Compound, Symmetry, Functional, Heat of formation [eV per atom]
Mg31SiTe24S8, #35, HSEsol, -1.07